Computed values

InGaSe3 in P-3m1 by optB86b-vdW => magnetic moment 0.00 μB/atom
LiEuPt2P2 in P-3m1 by DFT-r2SCAN => magnetic moment 0.00 μB/atom